Ti8N5 (P-4m2) by DFT-r2SCAN → minimum coincidence cell area A_min on GaN(0001) for misfit up to 2% 158 Å², misfit strain for the best simple lattice match to GaN(0001) 23.9 %
TiMo3 (Immm) by DFT-r2SCAN → minimum coincidence cell area A_min on GaN(0001) for misfit up to 2% 70 Å², misfit strain for the best simple lattice match to GaN(0001) 3.5 %